Formula, Symmetry, Case, expt., Functional, Remark, Theoretical energy gap [eV]
rhombohedral SnLiBr₃, "R3c, no. 161", "(112̄0) surface plane, 3.6 Å thick", -, rev-vdW-DF2, -, 3.5
tetragonal SnPb₄SeTe₄, "I4mm, no. 107", -, -, HISS, -, 0.6
orthorhombic Au₄K₄SeS₇, "Imm2, no. 44", -, -, PBEsol+D3, -, 1.1
tetragonal Zn₄CaSr₅, "P4/mmm, no. 123", "(1 0 1) surface plane, 11.3 Å thick", -, DFT-HSE06, -, 0.0
tetragonal Ga₃AuSc₄, "P4/mmm, no. 123", "(1 1 0) surface plane, 9.4 Å thick", -, DFT-HSE06, -, 0.0
tetragonal La₄SrSe₅, "I4/mmm, no. 139", "(1 1 0) surface plane, 12.1 Å thick", -, HSEsol, -, 0.0
monoclinic AlZnLa, "C2/m, no. 12", -, -, DFT-PBEsol, -, 0.0
orthorhombic Sc₂Se₃, "Fddd, no. 70", -, band gap 2.13 eV, DFT-PBEsol, -, 0.4
BaSr2CrF8, P-1, -, -, DFT-HSE06, -, 4.7
full-Heusler GaCo₂V, -, "(1 1 0) surface plane, 6.0 Å thick", -, DFT (LDA), -, 0.0
orthorhombic Pb₂SrF₆, "Immm, no. 71", "(0 0 1) surface plane, 18.6 Å thick", -, DFT-HSE06, -, 5.5
tetragonal MoCu₂Se₄, "P4̄2m, no. 111", "two-dimensional (2D) nanosheet, 2-layer slab", -, DFT-HSE06, -, 1.6
trigonal PbGaIO₆, "P312, no. 149", "(112̄0) surface plane, 10.3 Å thick", -, DFT-PBEsol, -, 1.8
orthorhombic AlGeTe₃, "Cmc2₁, no. 36", -, -, DFT-HSE06, -, 0.0
Ti2IrGe2, P4/mnc, "(100) surface, 6.4 Å film", -, DFT-HSE06, -, 0.0
Sc5CN4, I4/m, -, -, DFT-HSE06, -, 0.0
tetragonal AgLiSrO₂, "P4̄m2, no. 115", -, -, GW (G₀W₀@r2SCAN), -, 3.2
orthorhombic Pd₂B, "Pnnm, no. 58", -, -, optB88-vdW, -, 0.0
anosovite-type Ta₃N₅, -, -, -, DFT-HSE06, -, 2.2
ScSbSe, -, "film, in (110) orientation,, slab thickness of about 11 Å, indexed in the ordered cell, Sc atoms nearest the surface replaced with Y", -, DFT-HSE06, -, 0.0
Ir₆TiMg₅, -, "film, in (001) orientation,, around 13 Å thick, {110} surface in the parent cubic setting, substitutional Zn on the outermost Mg sites", -, DFT-HSE06, -, 0.0
InSnSe3, P-31m, -, -, DFT (LDA), doubtful: the gap is so narrow that the bands may be crossed or inverted, 0.1
hexagonal Ga₄BaO₇, "P6₃/m, no. 176", -, -, HISS, -, 6.1
monoclinic LuRb₃F₆, "C2/m, no. 12", "(0 1 0) surface plane, 6.6 Å thick", -, DFT-r2SCAN, -, 5.4